First-principles data

| Crystal | Symmetry | Case | Theory | Surface energy γ [J m-2] |
|---|---|---|---|---|
| orthorhombic Sc3CoAg2 | Cmmm, No. 65 | (010) surface, 6.8 Å thick film | SevenNet-l3i5 (machine-learned potential) | 1.0 |